Simulation summary

Calculations on the H-WSTe/WSe₂ van der Waals bilayer (AbA CaC, upper layer ordered S-W-Te from the interface) (registry given bottom first, anions in caps, strained to a shared lattice constant a) with HSE06 on r2SCAN+rVV10 geometries (remark: not checked against measurements) yield a calculated band gap Eg of 1.03 eV.
With PBEsol on r2SCAN+rVV10 geometries, we obtain for a perovskite SrTiO₃/CaZrO₃ (111) superlattice (1 and 1 cation planes in turn, stress-free, space group Pc, pseudocubic axes a ≤ b ≤ c) (remark: not checked against measurements) a mean Born effective charge Z*aa of Zr of 6.36 e, a site-averaged b-axis Born effective charge of zirconium of 6.35 e, a ⟨Z*cc⟩ of Zr of 6.35 e, a mean Born effective charge Z*aa of Ti of 6.48 e, a site-averaged b-axis Born effective charge of titanium of 6.45 e and a ⟨Z*cc⟩ of Ti of 6.45 e.
With HSE06, we obtain for In on C's site in C (Fd-3m) (charge -1) (remark: from a small supercell, whose images affect the defect strongly) a direction-independent on-site spring constant k of indium of 48.7 eV/Å².
Calculations on the aqueous [PtCl₃(OH)₂(H₂O)]⁻ ion (oct., spin mult. 1) with B3LYP-D4/C-PCM with no outer waters (remark: a species may have a lower form) yield a minimum Pt–Cl bond length of 2.359 angstrom, a d_max(Pt–Cl) of 2.377 angstrom, a shortest Pt–O(hydroxide) distance of 1.969 angstrom, a greatest platinum–oxygen distance to coordinated OH⁻ of 2.010 angstrom and a d(Pt–OH2) of 2.126 angstrom.